Formula	Symmetry	Functional	Shear modulus [GPa]	Young's modulus [GPa]
Li4MnFe3O8	C2/m	r²SCAN+U	76	190
Cu2ZnGeTeS3	Cm, #8	r²SCAN+rVV10	33	87
LuOs2Al10	Cmcm	DFT (r2SCAN)	79	198
CuGa5Te8	P-42m	DFT (r2SCAN)	22	54